At the DFT (PBEsol) level, polar orthorhombic ZrO₂ (space group Pca2_1) with 6.25% of the cations replaced by Y and 6.25% by V (cell and ions relaxed to zero stress, single Zr₂₈Y₂V₂O₆₄ SQS cell) (remark: not checked against measurements) shows a mean electronic dielectric constant of 5.65.

At the DFT (r2SCAN) level, an In atom (bonded to 6 O; 2.59 Å from the defect) at interstitial H (charge -1; as a hydroxyl; nearest metals In at 2.6 Å, In at 2.6 Å, In at 3.0 Å, In at 3.0 Å and Ga at 3.2 Å) in amorphous In-Ga-O with In:Ga = 3:1 (remark: such values missed their lab check, which had only other elements; a learned potential made the glass; it may ionize in a larger cell; metals trap two of the electrons, and in HSE06 such forms are almost never as stable as charge +1; includes a lasting rearrangement of the glass) shows a ¹¹⁵In NQCC (C_Q) of 189 MHz and an electric field gradient asymmetry parameter of 0.82.